Computed values

amorphous AlLaO3 gate dielectric on 4H-SiC by DFT-r2SCAN (remark: a learned potential made the glass) => gate dielectric density 4.780 g/cm^3, high-frequency dielectric constant of the insulator 3.421
amorphous B0.6Ti0.4O1.46N0.16 gate dielectric on InP by DFT-r2SCAN (remark: a learned potential made the glass; this method failed its lab check) => gate dielectric density 2.364 g/cm^3, high-frequency dielectric constant of the insulator 3.207
amorphous Zn1O0.86N0.1 on Si by DFT-r2SCAN (remark: a learned potential made the glass; this method failed its lab check) => gate dielectric density 5.099 g/cm^3, high-frequency dielectric constant of the insulator 4.516
amorphous Ti0.1Ge0.9O2 gate dielectric on GaN by DFT-r2SCAN (remark: a learned potential made the glass) => gate dielectric density 3.523 g/cm^3, high-frequency dielectric constant of the insulator 2.685
amorphous AlHoO3 gate dielectric on MoSe2 monolayer by DFT-r2SCAN (remark: a learned potential made the glass; this method failed its lab check) => gate dielectric density 6.046 g/cm^3, high-frequency dielectric constant of the insulator 3.225
amorphous Al0.5Ge0.5O1.5N0.17 gate dielectric on GaN by DFT-r2SCAN (remark: a learned potential made the glass) => gate dielectric density 3.357 g/cm^3, high-frequency dielectric constant of the insulator 2.734
amorphous MgO on InSb by DFT-r2SCAN (remark: a learned potential made the glass; this method failed its lab check) => gate dielectric density 2.906 g/cm^3, high-frequency dielectric constant of the insulator 2.899
amorphous B0.8Ge0.2O1.6 gate dielectric on Si by DFT-r2SCAN (remark: a learned potential made the glass; this method failed its lab check) => gate dielectric density 2.044 g/cm^3, high-frequency dielectric constant of the insulator 2.059
amorphous SiO2 gate dielectric on Ge by DFT-r2SCAN (remark: a learned potential made the glass; this method failed its lab check) => gate dielectric density 2.308 g/cm^3, high-frequency dielectric constant of the insulator 2.179
amorphous Sn0.8Hf0.2O2 on 4H-SiC by DFT-r2SCAN (remark: a learned potential made the glass) => gate dielectric density 6.686 g/cm^3, high-frequency dielectric constant of the insulator 3.989
amorphous Hf0.5Mg0.5O0.91N0.39 on GaN by DFT-r2SCAN (remark: a learned potential made the glass) => gate dielectric density 6.970 g/cm^3, high-frequency dielectric constant of the insulator 4.348
amorphous Ta0.6Hf0.4O2.3 gate dielectric on GaAs by DFT-r2SCAN (remark: a learned potential made the glass; this method failed its lab check) => gate dielectric density 7.550 g/cm^3, high-frequency dielectric constant of the insulator 4.013
amorphous Dy0.8Si0.2O1.6 on SiGe by DFT-r2SCAN (remark: a learned potential made the glass; this method failed its lab check) => gate dielectric density 7.271 g/cm^3, high-frequency dielectric constant of the insulator 3.515
amorphous Hf0.8Ba0.2O1.8 gate dielectric on GaN by DFT-r2SCAN (remark: a learned potential made the glass) => gate dielectric density 7.847 g/cm^3, high-frequency dielectric constant of the insulator 3.742
amorphous Tb0.7P0.3O1.1N0.47 on GaN by DFT-r2SCAN (remark: a learned potential made the glass) => gate dielectric density 6.589 g/cm^3, high-frequency dielectric constant of the insulator 3.850
amorphous ErTaO4 gate dielectric on WS2 monolayer by DFT-r2SCAN (remark: a learned potential made the glass; this method failed its lab check) => gate dielectric density 8.089 g/cm^3, high-frequency dielectric constant of the insulator 3.866
amorphous Hf0.9Mg0.1O1.9 gate dielectric on SiGe3 by DFT-r2SCAN (remark: a learned potential made the glass; this method failed its lab check) => gate dielectric density 8.674 g/cm^3, high-frequency dielectric constant of the insulator 4.077
amorphous Ta2Ti2O9 gate dielectric on GaN by DFT-r2SCAN (remark: a learned potential made the glass) => gate dielectric density 5.246 g/cm^3, high-frequency dielectric constant of the insulator 4.205
amorphous Hf0.7Al0.3O1.85 gate dielectric on AlGaAs2 by DFT-r2SCAN (remark: a learned potential made the glass; this method failed its lab check) => gate dielectric density 7.587 g/cm^3, high-frequency dielectric constant of the insulator 3.760
amorphous La0.5Mg0.5O0.91N0.23 gate dielectric on GaN by DFT-r2SCAN (remark: a learned potential made the glass) => gate dielectric density 4.919 g/cm^3, high-frequency dielectric constant of the insulator 4.218
amorphous Ta2Zr2O9 gate dielectric on Si by DFT-r2SCAN (remark: a learned potential made the glass; this method failed its lab check) => gate dielectric density 6.254 g/cm^3, high-frequency dielectric constant of the insulator 4.120
amorphous HfN0.19O1.71 gate dielectric on Si by DFT-r2SCAN (remark: a learned potential made the glass; this method failed its lab check) => gate dielectric density 9.211 g/cm^3, high-frequency dielectric constant of the insulator 4.431
amorphous Y0.9Si0.1O1.33N0.15 gate dielectric on GaN by DFT-r2SCAN (remark: a learned potential made the glass) => gate dielectric density 4.709 g/cm^3, high-frequency dielectric constant of the insulator 3.823
amorphous Ga0.6Al0.4O1.5 gate dielectric on 4H-SiC by DFT-r2SCAN (remark: a learned potential made the glass) => gate dielectric density 4.226 g/cm^3, high-frequency dielectric constant of the insulator 3.096